Computed values

Q: What does GGA-PBEsol give for Sr2NH in P-3m1?
A: The ⟨ε∞⟩ is 6.207 and the isotropically averaged refractive index n(λ → ∞) is 2.491.

Task: estimate the GGA-PBEsol result for Ba₄Sr₂N₃H₃ in No. 12.
Answer: ⟨ε∞⟩ 7.368 and isotropically averaged refractive index n(λ → ∞) 2.714